{"formula": "Ba5Bi2OSe", "sg": "P4/mmm, no. 123", "xc": "r²SCAN+rVV10", "ΔHf [eV per atom]": -1.82}